Computed values

1. trigonal CdMg2O3 (P-3m1, #164), Fe dopant on a Mg site, defect formation energy minimized over growth conditions: r²SCAN with HSE06 band edges E_form at the VBM (q = +3) -4.17 eV, E_form at the VBM (q = 0) 0.68 eV
2. rhombohedral Zn4TeSe3 (R3m, #160), native Te interstitial, defect formation energy minimized over growth conditions: r²SCAN+rVV10 with HSE06 band edges (remark: further charges may be stable) E_form at the VBM (q = 0) 2.72 eV, E_form at the VBM (q = -2) 5.99 eV
3. TiAlN2(001) (P4/mmm) [rock salt (100)] deposited on NbP(001) (I4_1md): r²SCAN+rVV10 (remark: the work of separation and contact potential missed their lab checks) work of separation per unit area 1.92 J/m2, V_CPD -2.86 eV
4. BaIr2Zn3 (Cmcm): r²SCAN principal component of the electric field gradient at the iridium site -37.7 ×10²¹ V/m², asymmetry parameter of the electric field gradient at Ir 0.33
5. monoclinic RhNi3V (Cm, #8): r²SCAN with spin–orbit coupling V orbital moment for magnetization along [0.28 0 1] -0.009 μ_B, Rh orbital moment for magnetization along [0.28 0 1] 0.018 μ_B, μ_orb of V (spins ∥ b) -0.009 μ_B, μ_orb of Rh (spins ∥ b) 0.018 μ_B
6. tetragonal Ga2Fe2LaB (P4/mmm, #123): r²SCAN (remark: With all its spins parallel, the crystal lies 37 meV per spin above this order in r2SCAN, which is far more than in the model. So its spins don't follow the model, and none of these values can be relied on) Curie–Weiss temperature 179 K
7. triclinic MnAg2LiCl6 (P1, #1): r²SCAN+U shifted to the HSE06 gap direct-transition absorption coefficient α(589 nm) 6.7 per μm
8. melt-quenched amorphous Zr2Al2O7, Cr dopant on an Al site, site average: HSE (remark: this method missed its lab check; a learned potential made the glass) Et − EV, vertical transition 0 → -1 5.08 eV, vertical charge transition level below the CBM, charge 0 to -1 0.22 eV, Et − EV, vertical transition -1 → 0 2.10 eV, vertical charge transition level below the CBM, charge -1 to 0 3.18 eV
9. hexagonal Nb3NiSe6 (P6_322, #182): r²SCAN with spin–orbit coupling magnetic anisotropy constant K -0.037 MJ/m³, magnetic anisotropy energy (MAE) -0.046 meV per magnetic atom
10. tetragonal CrAg2F6 (P4_2/mnm, #136): r²SCAN spin-wave stiffness coefficient 330 meV Å², micromagnetic exchange constant 2.1 pJ/m
11. Ti2Pt2GaSb (I-42d), electrons: HSE06 with spin–orbit coupling Seebeck coefficient at 600 K and a carrier concentration of 1e+18 cm⁻³ -744 μV K⁻¹, Seebeck coefficient at 600 K and a carrier concentration of 1e+19 cm⁻³ -546 μV K⁻¹, Seebeck coefficient at 600 K and a carrier concentration of 1e+20 cm⁻³ -350 μV K⁻¹, Seebeck coefficient at 600 K and a carrier concentration of 1e+21 cm⁻³ -168 μV K⁻¹
12. trigonal MnHg3O2F6 (P-3m1, #164): r²SCAN+U+rVV10 principal component of the electric field gradient at the mercury site -50.2 ×10²¹ V/m², asymmetry parameter of the electric field gradient at Hg 0.22, modulus of the mercury nuclear quadrupole coupling e²Qq/h 470 MHz, highest ν_NQR(Hg) 237 MHz, principal component of the electric field gradient at the manganese site 0.35 ×10²¹ V/m²
13. diamond (carbon), substitutional As dopant paired with a substitutional As dopant: HSE (remark: As_C–As_C(0) is lower with its parts further apart; As_C–As_C(-1) is lower with its parts further apart) metastable E(-1/0) - E_VBM 5.04 eV, metastable E_CBM - E(-1/0) 0.26 eV
14. Ag3SbSe4 (I-42m): HSE06 with spin–orbit coupling undoped electrical conductivity over relaxation time at 300 K 0.00020 ×10¹⁸ per Ω m s, undoped electrical conductivity over relaxation time at 600 K 0.045 ×10¹⁸ per Ω m s, undoped electrical conductivity over relaxation time at 900 K 0.34 ×10¹⁸ per Ω m s
15. monoclinic IrCaF6 (C2/m, #12), 193Ir Mössbauer parameters: r²SCAN+rVV10 Ir quadrupole splitting -6.31 mm/s, principal component of the electric field gradient at the iridium site -40.3 ×10²¹ V/m², asymmetry parameter of the electric field gradient at Ir 0.30
16. PbTe(110) (Fm-3m)/Si3N4(10-10) (P6_3/m): r²SCAN+rVV10 with HSE06 band edges (remark: this method missed its lab check) conduction band step from Si3N4 to PbTe -4.11 eV